Within r2SCANh, Mo2WO8 in P-3m1 is found to have a highest magnetic moment on any atom of 0.06 μB and a μ_0M_s of 0.02 T.